Calculated properties

[r2SCAN+rVV10] hexagonal TaPbS2 (P63/mmc, hexagonal), point defect O_S, x_O = 6.25%: density of states within about 0.4 eV of the Fermi level = 0.265 states/eV per atom
[DFT-r2SCAN] CdPbSTe (R3m), (11-20) surface, 6.3 Å film: surface energy = 0.2 J/m2
[vdW-DF-C09] rhombohedral ScSbSeTe2 (R3m, rhombohedral), atomically thin sheet, 3-layer (remark: doubtful): work function = 3.3 eV
[DFT-PBE] cubic Hf2Mn (Fd-3m, cubic): density of states within about 0.4 eV of the Fermi level = 0.874 states/eV per atom
[LAK] WAsBr, point defect Te_As in a sheet, biaxially strained in plane by +2%, doped at 1 in 12 (remark: doubtful): work function = 4.9 eV
[DFT-r2SCAN] trigonal CoRu2Al3 (P-3m1, trigonal): calculated band gap = 0.0 eV
[DFT-PBE] (110)-oriented orthorhombic TiMoSi4 surface (F222, orthorhombic), t_film = 6.1 Å: work function = 4.3 eV
[HSE06@PBE] (11-20)-oriented trigonal Zn2SSe surface (P3m1, trigonal), t_film = 7.8 Å: ionization energy = 6.7 eV
[DFT-PBE] zinc-blende gallium(III) arsenide (remark: doubtful: the k-mesh, or the interpolation on it, may be too coarse): bulk modulus = 52 GPa; vs measured: bulk modulus = 75 GPa (cubic)
[DFT-PBE] monoclinic CoNiSi4 (C2/m, monoclinic): shortest distance between two atoms = 2.298 Å
[DFT-r2SCAN] (0001)-oriented ilmenite TiFeO3 surface (R-3, rhombohedral), t_film = 9.2 Å: electron affinity = 4.0 eV
[DFT-PBE] monoclinic Ga2Al4As2PSb3 (Pm, monoclinic): calculated widest gap near the Fermi level = 0.364 eV, calculated gap between filled and empty levels = 0.364 eV
[DFT-PBEsol] β-germanium(IV) nitride (P63/m, hexagonal), neutral point defect H_i, 28-atom cell, N-rich growth conditions: formation energy = 1.9 eV
[DFT-PBEsol] cubic In4CN3 (Pm-3m, cubic): density of states within about 0.4 eV of the Fermi level = 0.322 states/eV per atom
[MACE-MPA-0+D3(BJ) (machine-learned potential)] beta-indium(II) selenide, atomically thin sheet, 1L nanosheet: formation energy = -0.4 eV/atom
[DFT-PBEsol] monoclinic GeSiO4 (P21, monoclinic), neutral point defect Ge_Si, periodic cell with 24 atoms: mean outward shift of the defect site's first shell of neighbours = 0.123 Å, largest shift of a host atom = 0.164 Å